Calculated properties

Q: What does rev-vdW-DF2 give for trigonal CoSO (P3m1) (remark: doubtful)?
A: The average DOS within approximately ±0.4 eV of the Fermi level is 0.897 states/eV per atom.

Task: estimate the r2SCAN+D3(BJ) result for a neutral vacant calcium site in hexagonal CuCaP (P63/mmc) (24-site supercell).
Answer: average DOS within approximately ±0.4 eV of the Fermi level 0.202 states/eV per atom